Calculated properties

| formula | symmetry | case | method | remark | electron effective mass m* [m0] | observed |
|---|---|---|---|---|---|---|
| Hf1 O6 Sr2 Ti1 | Amm2, No. 38 | - | DFT (LDA) | - | 2.45 | - |
| Ge3 O8 Sn1 | Cmmm, No. 65 | -4.5% axial strain in the [001] direction | DFT-PBEsol | - | 0.20 | - |
| GaB7N6P2 | Cm | at 1.5 GPa | PBE+D3(BJ) | - | 0.64 | - |
| Ba1 O6 Sr1 Ti2 | P4/mmm, No. 123 | +1.5% biaxial (001) strain at constant perpendicular cell length | DFT (LDA) | - | 0.55 | - |
| Cd1 Pb1 S2 | R3m, No. 160 | external pressure of 6 GPa | PW91 | - | 0.61 | - |
| 3C-SiC | F-43m | -1.5% uniaxial strain along [001], other dimensions held | DFT (LDA) | doubtful: the result may have an error that comes from the set-up or the analysis | 0.30 | unstrained SiC (zincblende, F-43m): electron mass 0.31 m_e |
| S4 Se4 Sn3 Zr1 | P$\bar{3}$m1, No. 164 | - | GLLB-SC | - | 0.50 | - |
| Sc6InN7 | R-3m | +2.25% uniaxial strain along [11-20], other dimensions held | DFT-PBE | doubtful: the gap is so narrow that the bands may be inverted | 0.36 | - |
| In1 N5 Sc3 Y1 | Cm, No. 8 | +2% biaxial (010) strain at constant perpendicular cell length | DFT-PBEsol | - | 0.36 | - |
| As1 Bi2 O8 V1 | I$\bar{4}$, No. 82 | - | DFT-PBE | - | 2.31 | - |
| Mg1 O3 Ti1 | - | 2D slab | DFT-PBEsol | - | 1.78 | - |
| Br2 Mn1 | C2/m, No. 12 | +1.6% biaxial (001) strain at constant perpendicular cell length | MS2 | doubtful | 1.92 | - |